DFT results

Within r2SCAN+rVV10, MoO2Cl2 adsorption on the pristine TiN(111) slab with Ti termination (molecular adsorbate, areal density 1.08 nm⁻²) (remark: partly dissociated, with a bond stretched by over 18%; the slab's magnetism is unchecked; the slab's magnetism is probably much exaggerated; at best metastable, as a reacted form is lower in r2SCAN+rVV10) is found to have a shortest interfacial Cl-Ti bond, adsorbate Cl to substrate Ti of 2.52 angstrom, a shortest interfacial Mo-Ti bond, adsorbate Mo to substrate Ti of 2.45 angstrom, a shortest interfacial O-Ti bond, adsorbate O to substrate Ti of 2.00 angstrom, a maximum adsorption-induced Mo–Cl bond length change of 0.451 angstrom and a maximum adsorption-induced Mo–O bond length change of 0.421 angstrom.